DFT results

| compound | symmetry | functional | atomic volume [Å^3/atom] |
|---|---|---|---|
| hexagonal CsSc21B24Sb6N6 | P-62m, hexagonal | DFT-r2SCAN | 14.0 |